DFT results

Crystal & System & Theory & Remark & Overall reaction energy, normalised to the number of atoms removed [eV] \\
\hline
β-ZrF4(100) with one additional formula unit of ZrF4 & reaction Zr* + 4 F* + PMe3(g) → ZrF4(PMe3)(g) at the added Zr atom (originally bonded to 6 F), periodic surface cell, 1.54 nm² in area & rev-vdW-DF2//r²SCAN+rVV10 & not checked against measurements & 0.55 \\
fluorinated α-Al2O3(0001) with 15.3×10¹⁴ F/cm² & reaction Al* + 3 F* + Sn(acac)2(g) → Al vacancy + AlF2(acac)(g) + SnF(acac)(g) at a top Al atom (originally bonded to 3 O and 3 F), periodic surface cell, 1.37 nm² in area & r²SCAN+rVV10 & this method missed its lab check on which materials etch & 3.43 \\